Calculations on the zinc titanium oxide Zn2TiO4 (Imma, #74) with HSE06 hybrid DFT yield a calculated minimum direct band gap of 3.40 eV and a calculated E_g (with SOC) of 3.16 eV. When Zn2TiO4 (cubic inverse spinel, Fd-3m) is measured, the optical gap is 3.44 eV (direct Tauc plot, phase assigned within multiphase powder, diffuse reflectance Tauc plot). Calculations on Na3TaSeS3 (R3m) with HSE06 hybrid DFT yield a calculated minimum direct band gap of 4.16 eV, a calculated E_g (with SOC) of 3.98 eV and a calculated direct gap E_g,dir with spin-orbit coupling included of 4.11 eV. Calculations on Sr2CrZrO6 (I4/m) with r2SCAN+U yield a calculated minimum direct band gap of 0.45 eV. With HSE06 hybrid DFT, we obtain for Ca2I3Cl (C2/m) a calculated minimum direct band gap of 4.91 eV, a calculated E_g (with SOC) of 4.45 eV and a calculated direct gap E_g,dir with spin-orbit coupling included of 4.60 eV. With r2SCAN+U, we obtain for Ba3Mn2HfO9 (P63/mmc) a calculated minimum direct band gap of 2.78 eV and a calculated E_g (with SOC) of 2.75 eV. With HSE06 hybrid DFT, we obtain for Cu2Al2SeS3 (C2) a calculated minimum direct band gap of 2.85 eV and a calculated E_g (with SOC) of 2.84 eV. With GW (G₀W₀@r2SCAN), we obtain for the silver mercury aluminum telluride AgHg2AlTe4 (I-42m, #121) a calculated minimum direct band gap of 1.00 eV, a Z(VBM) of 0.74, a renormalisation factor Z at the conduction-band minimum of 0.76, a calculated E_g (with SOC) of 0.79 eV and a calculated direct gap E_g,dir with spin-orbit coupling included of 0.79 eV. With HSE06 hybrid DFT, we obtain for Rb2SbOF5 (I4mm, #107) a calculated minimum direct band gap of 5.15 eV, a calculated E_g (with SOC) of 5.14 eV and a calculated direct gap E_g,dir with spin-orbit coupling included of 5.14 eV.